## PaRu3B (No. 221)
r²SCAN results
average volume per atom: 14.5 A^3/atom

## Ba3P2H2 (P3m1)
r²SCAN+rVV10 results
average volume per atom: 27.6 A^3/atom

## Mg2ScSbO6 (R3)
r²SCAN results
average volume per atom: 11.0 A^3/atom

## Dy2MoSiO8 (No. 119)
r²SCAN results
average volume per atom: 13.2 A^3/atom

## TmPt2Sn (P63/mmc)
r²SCAN results
average volume per atom: 19.6 A^3/atom

## YBiO4 (No. 141)
r²SCAN+rVV10 results
average volume per atom: 15.4 A^3/atom

## TiPtAl (No. 194)
r²SCAN results
average volume per atom: 15.3 A^3/atom

## Mg2ZnO3 (No. 139)
r²SCAN results
average volume per atom: 9.4 A^3/atom

## NdPt2H2 (P6/mmm)
r²SCAN results
average volume per atom: 13.8 A^3/atom

## TbNiBC (No. 129)
r²SCAN results
average volume per atom: 12.1 A^3/atom

## BaCe4Rh5 (No. 63)
PBE results
average volume per atom: 24.0 A^3/atom

## DyCu2Si2 (I4/mmm)
LDA results
average volume per atom: 14.8 A^3/atom